r2SCAN+rVV10 gives GaSe-prototype AlS (one layer) over a polar α-In2Se3-prototype Ga2S3 monolayer (1×1 on 1×1 cells, the polar layer strained to fit, as the polar layer's dipole switches from away from GaSe-type AlS to toward it) (remark: not checked against measurements) an energy change per unit area of 0.47 meV/Å², a change in the electrostatic potential jump across the slab (upper minus lower vacuum) of 3.204 V, a change in the conduction band offset (GaSe-type AlS's edge minus the polar layer's) of -1.632 eV and a change in the mean electrostatic potential at GaSe-type AlS's atoms relative to the polar layer's of 1.583 V. rev-vdW-DF2 predicts that a van der Waals heterostructure of monolayer MoSe2 on polar monolayer Ga2Se3 (α-In2Se3 structure) (2×2 on √3×√3 cells at 30° twist, polar layer strained to fit, change on reversing P from away from MoSe2 to toward it) (remark: not checked against measurements; sensitive to the choice of valence shells) has an energy change per unit area of 1.19 meV/Å². r2SCAN+rVV10 predicts that a PtSe2 monolayer on a polar single-layer CuGaP2Se6 substrate ((√3×√3)R30° on (1×1) supercells, strain on the polar layer, polarization reversed from away from PtSe2 to toward PtSe2) (remark: not checked against measurements) has an energy change per unit area of -1.54 meV/Å², a change in the electrostatic potential jump across the slab (upper minus lower vacuum) of 0.738 V, a variation of the valence band offset (VBO), taken as the edge of PtSe2 minus that of the polar layer of -0.265 eV, a conduction-band offset shift Δ[E_c(PtSe2) − E_c(polar layer)] of -0.489 eV and an atom-averaged electrostatic potential shift, PtSe2 minus polar layer of 0.393 V.